* PbSiGe₂ (P1): GGA-PBEsol density of states within about 0.4 eV of the Fermi energy 0.105 states/eV per atom